With r2SCAN meta-GGA, we obtain for K4GaB3C4 in Imm2 an average distance between Ga and its 3 nearest neighbours of 1.887 Å.

With r2SCAN meta-GGA, we obtain for GaAlRb₂SiGe in Cm, no. 8 an average distance between Ga and its 3 nearest neighbours of 2.441 Å and an average distance between Al and its 3 nearest neighbours of 2.455 Å.

Calculations on GaIn₃Y₄Se₂ in Pm, no. 6 with r2SCAN meta-GGA yield an average distance between Ga and its 3 nearest neighbours of 2.614 Å and an average distance between In and its 3 nearest neighbours of 2.687 Å.